Calculated properties

Formula & Space group & Case & Functional & Distance from the Ru atom to its nearest neighbour, Al (charge +2) [Å] & Distance from the Ru atom to its nearest neighbour, Al (charge +1) [Å] & Distance from the Ru atom to its nearest neighbour, Al (charge 0) [Å] & Distance from the Ru atom to its nearest neighbour, P (charge -2) [Å] \\
\hline
zincblende aluminum phosphide & F$\bar{4}$3m, cubic & interstitial ruthenium & HSE06 & 2.53 & 2.49 & 2.47 & 2.47 \\